DFT results

cubic double perovskite Ba2BiO6Y was studied in HSE06, where its theoretical least direct gap equals 3.97 eV and its theoretical band gap with spin-orbit coupling equals 4.01 eV.
La3ScO6 (space group R-3) was studied in r²SCAN, where its density equals 5.61 g/cm³, its energy above competing phases equals 44 meV/atom and its cohesive energy equals 7.00 eV/atom.
tetragonal Al2GaTa (space group I4/mmm) was studied in r²SCAN, where its energy of formation equals -0.3 eV per atom.
monoclinic CK2N2 (space group C2/m) was studied in r2SCAN+rVV10, where its hole self-trapping energy equals 0.49 eV and its depth of the self-trapped hole's level equals 1.21 eV.
Within r2SCAN+rVV10, KNaSrTeI2 (space group Ibam) is found to have a volume of 38 Å³ per atom.
orthorhombic FeLiO4Ti (space group Pnma) was studied in r2SCAN+U, where its largest atomic moment equals 3.97 μB, its magnetisation equals 0.00 T and its lead of parallel spins over the best other order equals -103 meV per magnetic atom. Measurements on FeLiO4Ti (spinel, Fd-3m) find a saturation moment per atom of 0.011 μB (not the sample quenched from 1000 C).
Within r2SCAN+rVV10, monoclinic Ac3GeKTe3 (space group P2_1/m) is found to have a bulk modulus of 40 GPa.
orthorhombic ordered ZrGe0.75Si0.25 (space group Pmm2) was studied in r²SCAN, where its shear modulus equals 80 GPa and its Young's modulus equals 200 GPa.